{"compound": "beta-HgS", "space_group": "F-43m", "system": "(110) surface, 10.4 Å film", "method": "PET-MAD-S 1.6 (machine-learned potential)", "surface energy [J/m²]": 0.25}
{"compound": "hexagonal Ti2NBr", "space_group": "P-6m2, hexagonal", "system": "O_N, under -1% of biaxial strain in the (0001) plane (on the ordered crystal's own axes), 1 in 9", "method": "PBEsol", "density of states within about 0.4 eV of the Fermi level [states/eV per atom]": 0.602}
{"compound": "monoclinic ordered Ge0.75Sn0.25", "space_group": "C2/m, monoclinic", "method": "WC", "density of states within about 0.2 eV of the Fermi level [states/eV per atom]": 0.075}
{"compound": "LaYAl2O6", "space_group": "R32", "method": "PBEsol", "remark": "doubtful: the cell and its end members may not have kept one structure", "energy of mixing from YAlO3 and LaAlO3 in the R-3c structure [meV/atom]": 15.29}
{"compound": "tetragonal Ni-Cu-Al compound NiCuAl2 (1 1 0)", "space_group": "P4/mmm, tetragonal", "system": "4.1 Å film", "method": "PBE", "work function [eV]": 4.68}
{"compound": "HfSiC2", "space_group": "R3m", "system": "(11-20) surface, 8.3 Å film", "method": "RPBE", "remark": "doubtful: it includes the strain energy of another functional's geometry", "surface energy [J/m²]": 1.24}
{"compound": "orthorhombic InAl2P2As (1 0 0)", "space_group": "Imm2, orthorhombic", "system": "6.0 Å film", "method": "PBEsol", "surface energy [J/m²]": 0.87}
{"compound": "Fe3Co2Al", "space_group": "P4/mmm", "method": "PBEsol", "density of states within about 0.2 eV of the Fermi level [states/eV per atom]": 0.786, "spin polarisation near the Fermi level [%]": -56.28, "shear modulus (Hill average) [GPa]": 75.47, "Young's modulus (Hill average) [GPa]": 200.3, "elastic constant C11 [GPa]": 252.9, "elastic constant C12 [GPa]": 156.1}
{"compound": "rhombohedral BiSbSe2Te", "space_group": "R3m, rhombohedral", "method": "SevenNet-0+D3(BJ) (machine-learned potential)", "lowest optical phonon at the zone centre (negative if imaginary) [cm⁻¹]": 38.84}
{"compound": "zinc lead oxide (ZnPbO2)", "system": "freestanding sheet", "method": "AM05", "remark": "doubtful", "electron affinity [eV]": 1.40}
{"compound": "α-Sn (1 1 1)", "system": "15.1 Å film, hydrogen-capped", "method": "SevenNet-0 (machine-learned potential)", "surface energy relative to the bulk and H2 molecules [J/m²]": 0.297}
{"compound": "rock-salt LaAs", "space_group": "Fm-3m", "method": "PBEsol", "density of states within about 0.4 eV of the Fermi level [states/eV per atom]": 0.172}
{"compound": "orthorhombic Ti2N2FBr", "space_group": "Pmm2, orthorhombic", "system": "freestanding sheet, 1 layer", "method": "SevenNet-0+D3(BJ) (machine-learned potential)", "energy of formation [eV per atom]": -1.84}
{"compound": "orthorhombic tantalum iridium silicide (TaIrSi2)", "space_group": "Pmn21, orthorhombic", "system": "(1 1 0) surface, 10.0 Å film", "method": "PBE", "surface energy [J/m²]": 1.00}
{"compound": "ZnCl2", "space_group": "P42/nmc", "system": "sheet, 5 layers", "method": "HSE06@PBE", "calculated smallest direct gap [eV]": 5.345}
{"compound": "rhombohedral RbAsF6 (11-20)", "space_group": "R-3, rhombohedral", "system": "3.8 Å film", "method": "LAK", "ionization potential [eV]": 9.76}